[optB88-vdW//rev-vdW-DF2] dissociation of adsorbed CH₃C(C)C(CH)CH₂ into adsorbed CH₃C(C)C(C)CH₂ and H on Ru(101̄5) (remark: the same calculation in rev-vdW-DF2 missed its lab check): activation barrier from the adsorbed reactant = 0.01 eV
[optB88-vdW//rev-vdW-DF2] CH₃CHCH(ads) → CH₂CHCH(ads) + H(ads) on CoSi₂(110) with mixed Co/Si termination (remark: the same calculation in rev-vdW-DF2 missed its lab check): activation barrier from the adsorbed reactant = 1.00 eV
[r²SCAN+rVV10//rev-vdW-DF2] elementary step BH₂OC(CF₃)(CHC(CF₃)(O))* → BH₂* + hfac* over Ir(211), hfac: hexafluoroacetylacetonate (remark: the same calculation in rev-vdW-DF2 missed its lab check; a bond is so stretched that an adsorbate may be little more than its pieces; a lower path, on which other bonds change too, may exist; the barrier may be far too high, as the path may not begin at the reactant's lowest pose; further bonds break past the saddle): activation barrier from the adsorbed reactant = 0.84 eV
[rev-vdW-DF2] the reaction MoO(PhEt)* → MoO* + PhEt* on Mo(111), PhEt: ethylbenzene (remark: this method missed its lab check): activation barrier from the adsorbed reactant = 0.79 eV
[r²SCAN+rVV10//rev-vdW-DF2] the reaction O2* → 2 O* on Rh(111) precovered with 11.9 O per nm², 1.01 nm² cell (remark: the same calculation in rev-vdW-DF2 missed its lab check on clean surfaces' barriers; the slab's lower magnetic state isn't used): activation barrier from the adsorbed reactant = 0.48 eV, reverse activation barrier from the separately adsorbed products = 2.26 eV, energy of the transition state less that on the clean surface, both relative to the gas = 1.60 eV
[optB88-vdW//rev-vdW-DF2] H transfer from adsorbed cyclo[CH₂CH₂CH₂CHCH₂CH₂CHCH] to the Cu(111) surface to form adsorbed cod, cod: 1,5-cyclooctadiene (remark: the same calculation in rev-vdW-DF2 missed its lab check): activation barrier from the adsorbed reactant = 0.71 eV
[optB88-vdW//rev-vdW-DF2] reaction Mo(Cp)* → Mo(cyclo[CCHCHCHCH])* + H* on Si-terminated tetragonal MoSi2(112) (remark: the same calculation in rev-vdW-DF2 missed its lab check): activation barrier from the adsorbed reactant = 2.16 eV
[RPBE//rev-vdW-DF2] scission of CH₃CHNCH₃* into CH₃CNCH₃* and H* on the (011) face of IrSi terminated by Si (axes b < a < c): activation barrier from the adsorbed reactant = 0.53 eV, energy of the transition state relative to the gas-phase reactant = -0.19 eV